DFT (r2SCAN) run on BaAg5Cd (#119) finished: ε′(633 nm) = -16, imaginary part of the dielectric constant at a wavelength of 633 nm = 11
DFT (r2SCAN) run on La3Ga2Al3 (Cmcm) finished: ε′(633 nm) = 0.95, imaginary part of the dielectric constant at a wavelength of 633 nm = 18
DFT (r2SCAN) run on ZrZn3 (#59) finished: ε′(633 nm) = -1.2, imaginary part of the dielectric constant at a wavelength of 633 nm = 13
DFT (r2SCAN) run on Sc6P2S3 (#12) finished: ε′(633 nm) = -3.9, imaginary part of the dielectric constant at a wavelength of 633 nm = 7.0
DFT (r2SCAN) run on La2HfZrPt2 (Ibam) finished: ε′(633 nm) = 0.93, imaginary part of the dielectric constant at a wavelength of 633 nm = 19
DFT (r2SCAN) run on Mn3Rh (#71) finished: ε′(633 nm) = 5.4, imaginary part of the dielectric constant at a wavelength of 633 nm = 33
DFT (r2SCAN) run on Sc4Ru2PdIn (#166) finished: ε′(633 nm) = 1.8, imaginary part of the dielectric constant at a wavelength of 633 nm = 12
DFT (r2SCAN) run on Zr4Cu (#87) finished: ε′(633 nm) = -3.8, imaginary part of the dielectric constant at a wavelength of 633 nm = 21
DFT (r2SCAN) run on SrRhGa2 (#166) finished: ε′(633 nm) = -3.7, imaginary part of the dielectric constant at a wavelength of 633 nm = 8.1
DFT (r2SCAN) run on ZrGaAl (#62) finished: ε′(633 nm) = 4.5, imaginary part of the dielectric constant at a wavelength of 633 nm = 24
DFT (r2SCAN) run on BaMgPdZn2 (#44) finished: ε′(633 nm) = -11, imaginary part of the dielectric constant at a wavelength of 633 nm = 11
DFT (r2SCAN) run on Zr2Co (#12) finished: ε′(633 nm) = -1.1, imaginary part of the dielectric constant at a wavelength of 633 nm = 27
DFT (r2SCAN) run on HfZr2Pt9 (#123) finished: ε′(633 nm) = 12, imaginary part of the dielectric constant at a wavelength of 633 nm = 38
DFT (r2SCAN) run on Pt2Ge5 (#15) finished: ε′(633 nm) = 6.5, imaginary part of the dielectric constant at a wavelength of 633 nm = 33
DFT (r2SCAN) run on Ba6Au3N2 (#139) finished: ε′(633 nm) = 1.4, imaginary part of the dielectric constant at a wavelength of 633 nm = 4.6
DFT (r2SCAN) run on Zn5Al3 (#65) finished: ε′(633 nm) = -19, imaginary part of the dielectric constant at a wavelength of 633 nm = 15